We ran B2GP-PLYP-D3(BJ)//ωB97X-D3(BJ) on the gas-phase dissociative electron attachment e⁻ + NbF4(NHMe) → NbF3(NHMe)⁻ + F (remark: not checked against measurements) and found that its 0 K thermochemical threshold energy is 4.46 eV.